First-principles data

formula & space group & case & functional & result \\
\hline
Sn3SeS5 & #146 & - & r2SCAN+D3(BJ) & volume 23.6 Å³ per atom \\
SrNbSbO6 & #8 & - & PBEsol & bulk modulus 88 GPa \\
MgNi2Al & P4/mmm & +1.5% uniaxial strain along [110] & r2SCAN & lattice constant a 2.908 Å; lattice constant c 6.059 Å; density 5.467 g/cm³; mean distance to the nearest neighbour 2.499 Å; shortest distance from Mg to its first shell of neighbours 2.643 Å; longest distance from Mg to its first shell of neighbours 3.030 Å \\
K3TlIn2I6 & #8 & - & WC & energy of formation -1.31 eV per atom \\
Mg6IrPd2 & P-3m1 & - & PET-OMAD-S (machine-learned potential) & bulk modulus 71 GPa \\
Mo2VRh & #123 & - & PET-OMat-S (machine-learned potential) & bulk modulus 234 GPa \\
K2TeBr4 & I4/mmm & on the lattice of K2TeI4 & PBEsol & calculated band gap 1.79 eV \\
Au9InSb2 & #164 & - & PBEsol & volume 18.6 Å³ per atom \\